| compound | space group | system | functional | remark | result | measured |
|---|---|---|---|---|---|---|
| Ca6VSO7 | #216 | - | MS-PBEl | - | net magnetic moment 0.07 μB/atom | - |
| Ti3Ag3Ni2 | #166 | - | SevenNet-l3i5 (machine-learned potential) | - | formation energy 0.08 eV/atom | - |
| Sr2MnWO6 | #14 | (100) in-plane biaxial strain of +0.8% | DFT-PBEsol | not the ground state | net magnetic moment 0.50 μB/atom | - |
| Ta4Nb3 | P6/mmm | - | DFT (r2SCAN) | - | formation energy 0.13 eV/atom | - |
| LaCrCl2F4 | #139 | (001) in-plane biaxial strain of -1% | r2SCAN+rVV10 | - | largest spin moment on one atom 2.516 μB; orbital moment of the most magnetic element -0.029 μB; energy relative to the unstrained cell 2.971 meV/atom; mean in-plane stress, positive in tension -2.154 GPa | - |
| MnPd3Zn4 | P4/mmm | -1% biaxial strain in the (001) plane | DFT-PBEsol | - | volume 13.5 Å³/atom | - |
| MgYCu2 | Fm-3m | - | DFT-PBEsol | - | formation energy -0.18 eV/atom | - |
| Lu2CN2O2 | P-3m1 | - | DFT-PBEsol | - | calculated band gap 3.75 eV | - |
| RuInO4 | #14 | - | DFT-PBEsol | doubtful | volume 11.6 Å³/atom | - |
| anatase-type zirconia | - | - | DFT (LDA) | doubtful: it includes the strain energy of another functional's geometry | formation energy -3.80 eV/atom | ZrO2 (baddeleyite, P21/c): formation enthalpy -1101 kJ/mol (298.15 K) |
| CaFeCoC2 | I-4m2 | - | RPA@r2SCAN | - | formation energy 0.01 eV/atom | - |
| Fe2Ni9Pb | P4/mmm | - | DFT-PBEsol | - | lowest optical phonon at the zone centre (negative if imaginary) 79.75 cm⁻¹ | - |